First-principles data

At the DFT (PBEsol) level, the Vac_La⁰ defect (site 2 of 2) in SnPbLa₂O₆ (R3) (supercell of 40 atoms) shows a theoretical widest gap near the Fermi level of 1.752 eV and a theoretical gap between filled and empty levels of 0.000 eV.

According to hybrid DFT (HSE06), a (101) film of Ti3Ir2Pt (about 11 Å thick ({301} on the underlying tetragonal axes)) has a work function of 4.04 eV.